DFT results

Task: estimate the optB88-vdW on rev-vdW-DF2 geometries result for an ordered monolayer of the phosphonic acid C2H7O3P (R-PO(OH)2 → RPO3H* + ½ H2, R = ethyl) on adsorbate-free Pt(111) surface (1-molecule cell, 3.75 molecules/nm²) (remark: not checked against measurements; noisy by about 0.05 eV).
Answer: work function of the bare surface 6.00 eV

Q: What does r²SCAN+rVV10//rev-vdW-DF2 give for the reaction Ni(CH2CHCH2)(Cp)* → Ni(CH2CHCH2)* + (Cp)* on Ni/Si-terminated NiSi(111) precovered with 3.5 CH3 per nm² (surface cell area 1.16 nm²) (remark: the same calculation in rev-vdW-DF2 missed its lab check on clean surfaces' barriers; the barrier may be far too high, as the path may not begin at the reactant's lowest pose; the layer rearranges into a higher form than its reference, and a lower one may exist)?
A: The apparent activation barrier, referenced to the gas-phase reactant is -0.56 eV.

Q: What does ωB97M-V/C-PCM//B3LYP-D4 with no outer waters and a literature proton hydration energy give for [Mg(C2H4NO2)(H2O)4]⁺(aq) = [Mg(C2H4NO2)(OH)(H2O)3](aq) + H⁺(aq) (ligand, in any protonation state: glycinate) (remark: the same calculation in ωB97M-V/SMD missed its lab check)?
A: The pKa value at 25 °C is 12.4.

Q: What does r2SCAN meta-GGA give for an O atom (bonded to 1 In, 1 Ga and 1 Zn; 3.85 Å from the defect) at an O vacancy (charge +2; the missing O was bonded to 1 In, 1 Ga and 1 Zn; nearest metals Ga at 1.9 Å, Zn at 2.0 Å, In at 2.6 Å, Ga at 3.3 Å and Ga at 3.3 Å) in amorphous phase of In-Ga-Zn-O with 2:1:2 cation stoichiometry (remark: such values missed their lab check; a learned potential made the glass; includes a lasting rearrangement of the glass)?
A: The NQCC C_Q for ¹⁷O is 6.15 MHz and the electric field gradient asymmetry parameter is 0.50.

Q: What does r2SCAN meta-GGA give for chlorine in an interstitial position in Ti (space group P63/mmc) (lowest-energy site, Cl coordinated by 6 Ti)?
A: The Cl vibrational energy ħω (lowest of three modes, frozen host lattice) is 42 meV, the second-lowest of the three local vibrational mode energies of Cl (host atoms fixed) is 42 meV and the highest vibrational mode energy ħω of Cl (host atoms fixed) is 46 meV.

Task: estimate the PBEsol ΔSCF on r²SCAN+rVV10 geometries result for a C atom (in C4F4; bonded to 2 F and C, and to O of the surface) of reacted hexafluorobutadiene (split into C4F4 (on Hf and O) and 2 × F (on Hf)) on pristine monoclinic HfO2(001) (adsorbed at a surface density of 0.95 × 10¹⁴ per cm²) (remark: its lab check passed, but had no case like this; the surface is metastable, as it has a lower form; other products may be lower; less sure, as electrons probably drifted into a level that the hole pulls down).
Answer: BE(C 1s) relative to E_vac of the surface prior to adsorption (single-line experimental calibration) 296.31 eV

Q: What does HSE06 hybrid DFT give for W on Mg's site in Mg3CdTe4 (space group P-43m) (an ordered alloy, with the pure elements as reservoirs) (remark: a hybrid suits this metal reservoir poorly; not checked against measurements)?
A: The E_form (EF at midgap) is 5.32 eV, the lowest-formation-energy charge state at midgap is 1 e, the defect formation energy at the valence band maximum (q = +2) is 3.06 eV, the defect formation energy at the valence band maximum (q = +1) is 3.95 eV, the defect formation energy at the valence band maximum (q = 0) is 5.50 eV and the defect formation energy at the valence band maximum (q = -1) is 7.98 eV.

Task: estimate the rev-vdW-DF2 result for adsorbed CHOH on Me-amd-precovered (2.5 nm⁻²) Ir(111) (1.61 nm² cell, Me-amd: N,N'-dimethylacetamidinate) (remark: this method missed its lab check on clean surfaces; the clean surface's cell may differ in width).
Answer: ΔE_ads relative to the clean surface (positive = weaker adsorption) 0.19 eV